crystal, space group, functional, result
Ba1 Ca1 Ga1, C2/m, r²SCAN, unsigned quadrupole coupling constant (QCC) of Ca 1.33 MHz; highest pure quadrupole resonance frequency of calcium 0.284 MHz; Vzz(Ga) 2.14 ×10²¹ V/m²; EFG asymmetry parameter η at the Ga site 0.39; unsigned quadrupole coupling constant (QCC) of Ga 8.83 MHz; highest pure quadrupole resonance frequency of gallium 4.52 MHz
Mg1 Pd2 Sr8, C2/m, r²SCAN, unsigned quadrupole coupling constant (QCC) of Pd 39.0 MHz; highest pure quadrupole resonance frequency of palladium 11.6 MHz
SrCu2Au3, P6/mmm, r²SCAN, unsigned quadrupole coupling constant (QCC) of Cu 19.4 MHz; highest pure quadrupole resonance frequency of copper 9.68 MHz
Ac2 Br2 Cd1 N2, C2/m, r2SCAN+rVV10, unsigned quadrupole coupling constant (QCC) of N 2.34 MHz; highest pure quadrupole resonance frequency of nitrogen 1.77 MHz; Vzz(Br) 0.60 ×10²¹ V/m²; EFG asymmetry parameter η at the Br site 0.89; unsigned quadrupole coupling constant (QCC) of Br 4.51 MHz; highest pure quadrupole resonance frequency of bromine 2.53 MHz
Mg1 Nd2 O6 Ru1, P21/c, r²SCAN, unsigned quadrupole coupling constant (QCC) of Ru 194 MHz; highest pure quadrupole resonance frequency of ruthenium 55.2 MHz
Cu1 Ni1 Te4, C2/m, r²SCAN, unsigned quadrupole coupling constant (QCC) of Ni 2.02 MHz; highest pure quadrupole resonance frequency of nickel 1.01 MHz
H2 K2 Po1, C2/c, r2SCAN+rVV10, unsigned quadrupole coupling constant (QCC) of H 0.212 MHz; highest pure quadrupole resonance frequency of hydrogen 0.159 MHz; Vzz(Po) -1.91 ×10²¹ V/m²; EFG asymmetry parameter η at the Po site 0.16
TaPdAl, I4mm, r²SCAN, unsigned quadrupole coupling constant (QCC) of Pd 4.18 MHz; highest pure quadrupole resonance frequency of palladium 1.26 MHz; Vzz(Al) -0.92 ×10²¹ V/m²; EFG asymmetry parameter η at the Al site 0.00; unsigned quadrupole coupling constant (QCC) of Al 3.26 MHz; highest pure quadrupole resonance frequency of aluminum 0.977 MHz
Al1 Au8 In2, Immm, r²SCAN, unsigned quadrupole coupling constant (QCC) of Al 8.49 MHz; highest pure quadrupole resonance frequency of aluminum 2.31 MHz
As3 Ba1 Mo3, P63/m, r²SCAN, unsigned quadrupole coupling constant (QCC) of Mo 4.96 MHz; highest pure quadrupole resonance frequency of molybdenum 1.41 MHz; Vzz(As) 9.12 ×10²¹ V/m²; EFG asymmetry parameter η at the As site 0.36; unsigned quadrupole coupling constant (QCC) of As 68.6 MHz; highest pure quadrupole resonance frequency of arsenic 35.0 MHz
B1 Co1 Mn1, Pnma, r²SCAN, unsigned quadrupole coupling constant (QCC) of Co 46.3 MHz; highest pure quadrupole resonance frequency of cobalt 9.69 MHz; Vzz(B) -0.35 ×10²¹ V/m²; EFG asymmetry parameter η at the B site 0.20; unsigned quadrupole coupling constant (QCC) of B 0.346 MHz; highest pure quadrupole resonance frequency of boron 0.174 MHz
Mo1 Nb2 V3, R-3m, r²SCAN, unsigned quadrupole coupling constant (QCC) of V 1.82 MHz; highest pure quadrupole resonance frequency of vanadium 0.383 MHz; Vzz(Mo) 13.9 ×10²¹ V/m²; EFG asymmetry parameter η at the Mo site 0.00; unsigned quadrupole coupling constant (QCC) of Mo 7.41 MHz; highest pure quadrupole resonance frequency of molybdenum 2.22 MHz
Br7 Cs2 Mg2 Rb1, I4/mmm, r2SCAN+rVV10, unsigned quadrupole coupling constant (QCC) of Rb 0.979 MHz; highest pure quadrupole resonance frequency of rubidium 0.489 MHz; Vzz(Mg) -0.37 ×10²¹ V/m²; EFG asymmetry parameter η at the Mg site 0.00; unsigned quadrupole coupling constant (QCC) of Mg 1.80 MHz; highest pure quadrupole resonance frequency of magnesium 0.540 MHz
Ac1 As1 Ca1 H2, Cmcm, r²SCAN, unsigned quadrupole coupling constant (QCC) of H 0.0053 MHz; highest pure quadrupole resonance frequency of hydrogen 0.0041 MHz
CaAgMoCl6, P-31c, r2SCAN+U+rVV10, unsigned quadrupole coupling constant (QCC) of Cl 21.9 MHz; highest pure quadrupole resonance frequency of chlorine 11.8 MHz
Ba1 Bi2 O4, R-3m, r2SCAN+rVV10, unsigned quadrupole coupling constant (QCC) of Bi 795 MHz; highest pure quadrupole resonance frequency of bismuth 132 MHz
Au4 Cu1 Mn1, P4/mmm, r²SCAN, unsigned quadrupole coupling constant (QCC) of Cu 1.00 MHz; highest pure quadrupole resonance frequency of copper 0.500 MHz
Fe(BC4N4)2·2H2O, I-42d, r2SCAN+rVV10, unsigned quadrupole coupling constant (QCC) of H 0.227 MHz; highest pure quadrupole resonance frequency of hydrogen 0.179 MHz
NaInI4, P21/c, r2SCAN+rVV10, unsigned quadrupole coupling constant (QCC) of In 80.2 MHz; highest pure quadrupole resonance frequency of indium 12.5 MHz
Ag2 Cl6 K1 Mn1, P1, r2SCAN+U+rVV10, unsigned quadrupole coupling constant (QCC) of Mn 3.80 MHz; highest pure quadrupole resonance frequency of manganese 1.10 MHz
Br6 La1 Na1 Rb2, P21/c, r2SCAN+rVV10, unsigned quadrupole coupling constant (QCC) of Na 0.402 MHz; highest pure quadrupole resonance frequency of sodium 0.225 MHz; Vzz(La) 1.42 ×10²¹ V/m²; EFG asymmetry parameter η at the La site 0.19; unsigned quadrupole coupling constant (QCC) of La 7.10 MHz; highest pure quadrupole resonance frequency of lanthanum 1.52 MHz
LiMoO2(PO4), P21/c, r²SCAN, unsigned quadrupole coupling constant (QCC) of Mo 4.85 MHz; highest pure quadrupole resonance frequency of molybdenum 1.29 MHz; Vzz(P) 1.70 ×10²¹ V/m²; EFG asymmetry parameter η at the P site 0.79
La2 N6 Np1 Ta1, P21/c, r²SCAN, unsigned quadrupole coupling constant (QCC) of Ta 462 MHz; highest pure quadrupole resonance frequency of tantalum 92.4 MHz
Cl5 Mn2 Na1, Cmcm, r2SCAN+U+rVV10, unsigned quadrupole coupling constant (QCC) of Mn 38.9 MHz; highest pure quadrupole resonance frequency of manganese 11.4 MHz